First-principles data

Formula; Space group; Case; Functional; Result
Zn4Se3S; I-42m; -; r²SCAN+rVV10; "density ρ 5.09 g/cm^3; E_compound − E_competing phases 5 meV/atom; cohesive energy 3.09 eV/atom"
AuHg8As15; Cm; -; r²SCAN+rVV10; "density ρ 8.61 g/cm^3; E_compound − E_competing phases 73 meV/atom; cohesive energy 2.25 eV/atom; electronic DOS g(EF) 0.27 per eV per atom"
cubic Ta3Ga2N; P4132; -; DFT (PBEsol); "density ρ 13.78 g/cm^3; E_compound − E_competing phases 31 meV/atom; electronic DOS g(EF) 0.29 per eV per atom"
orthorhombic Ba5Zn6; Cmmm; -; r²SCAN+rVV10; "density ρ 5.04 g/cm^3; E_compound − E_competing phases 34 meV/atom; cohesive energy 2.09 eV/atom; electronic DOS g(EF) 0.90 per eV per atom"
hexagonal Y3GeN2; P63/mmc; spin-paired calculation; r²SCAN+rVV10; "density ρ 5.81 g/cm^3; cohesive energy 6.03 eV/atom; electronic DOS g(EF) 0.167 per eV per atom"
orthorhombic Ba7HfTa8O16N8; Pmm2; -; r2SCAN meta-GGA; "density ρ 8.76 g/cm^3; E_compound − E_competing phases 145 meV/atom; cohesive energy 6.74 eV/atom; electronic DOS g(EF) 0.10 per eV per atom"
monoclinic Bi2In4S9; P21/m; -; r²SCAN+rVV10; "density ρ 5.50 g/cm^3; E_compound − E_competing phases 4 meV/atom; cohesive energy 3.56 eV/atom"
triclinic ScFe15Pt40; P1; -; r2SCAN meta-GGA; "density ρ 17.45 g/cm^3; E_compound − E_competing phases 82 meV/atom; cohesive energy 5.66 eV/atom; electronic DOS g(EF) 0.67 per eV per atom"